DFT results

HfZrTiTe6 (P3m1) by r2SCAN (remark: doubtful: it includes the strain energy of another functional's geometry) -> formation energy from the elements -0.95 eV atom⁻¹
Rb2Li2PbO4 (C2/m) by PBEsol -> formation energy from the elements -1.47 eV atom⁻¹
AuAg5 (P-62m) by PET-OMat-S (machine-learned potential) -> atomic volume 17.9 Å3/atom
WC-type TaC by PET-OMat-S (machine-learned potential) (remark: without LO-TO splitting) -> highest optical phonon frequency at Γ 492 cm-1
ordered In1.5Al0.5S3 (Cm) by HSE06+D3 -> computed band gap 1.71 eV
IrNiCu (I4mm) by HSE06 -> elastic constant C13 176.3 GPa, elastic constant C33 234.1 GPa, elastic constant C44 117.1 GPa, Poisson's ratio ν_H in the Hill approximation 0.325, speed of sound (longitudinal, polycrystalline) 4.835 km/s, transverse wave speed c_T in a polycrystalline solid 2.463 km/s
GaSb3N3As (P3m1) by HSE06 (remark: doubtful: this method may have relaxed the cell to another structure than the given one) -> computed E_g^dir 0.824 eV, directional harmonic mean hole mass ⟨1/m_h*⟩⁻¹ 0.620 mₑ
Mg3RhAg2 (P4/mmm) by LDA -> frequency of the lowest Γ-point optical mode (negative values denote imaginary frequencies) 83.49 cm-1
VMn3Ge2C2 (P3m1) by SevenNet-l3i5 (machine-learned potential) -> formation energy from the elements -0.18 eV atom⁻¹
CsRbLi2Hg2Te4 (Cmm2) by r2SCAN -> Rb–neighbour distance averaged over the 16 closest atoms 4.281 Å
FrCs3I4 (Cmmm), on the lattice of FrCs3Br4 by r2SCAN -> ⟨d_NN⟩ 3.660 Å, avg. NN distance at the I site (6 neighbors) 3.678 Å
Ti3MoAl2 (P-3m1) by PBEsol -> atomic volume 15.6 Å3/atom
Cs5AuO2S (P4/mmm) by DD-r2SCANH -> computed E_g^dir 3.589 eV
Fe3Co4Ge (P4/mmm), at 4 GPa by LDA -> average DOS within approximately ±0.2 eV of the Fermi level 0.954 states/eV per atom, spin polarization near E_F -60.17 %, maximum local spin moment 2.740 Bohr magnetons
K2Li4PSb (Pmm2) by PET-MAD-S 1.6 (machine-learned potential) -> atomic volume 24.2 Å3/atom
BeZnTeSe (Pmc21) by GW (G0W0 from PBE) -> computed band gap 2.58 eV
open-framework Si (Si24), +1% biaxial strain in the (010) plane by LDA -> strain energy per atom 2.260 meV atom⁻¹, mean in-plane stress σ_∥ (positive = tensile) 1.690 GPa
LiCuGa2Se2S2 (C2) by LDA -> directional harmonic mean hole mass ⟨1/m_h*⟩⁻¹ 0.423 mₑ, LiCuGa2Se4–LiCuGa2S4 mixing energy (I-42m endmembers as reference) 1.090 meV atom⁻¹
MgCd3S2Se2 (R3m) by r2SCAN -> atomic volume 21.0 Å3/atom
Ta2NbIn (P4/mmm), on the lattice of Zr2NbIn by OFR2 -> average DOS within approximately ±0.2 eV of the Fermi level 0.570 states/eV per atom
KNaNb2O6 (Pm) by r2SCAN -> computed E_g^dir 2.818 eV
antiperovskite La3CSn by r2SCAN -> atomic volume 28.5 Å3/atom
Pb2CaAsBr2Cl (P4/mmm) by HSE06 -> computed band gap 0.00 eV
PbSn2HgTe4 (P2/m) by r2SCAN -> atomic volume 31.9 Å3/atom